[GGA-PBEsol] intermetallic Hf₅Zn in P4/mmm, (110)-oriented surface, 4.4-Å-thick slab: workfunction = 4.14 eV
[WC] MoNb₃CN₂ in Immm, (100)-oriented surface, 10.9-Å-thick slab: average DOS within approximately ±0.2 eV of the Fermi level = 0.423 states/eV per atom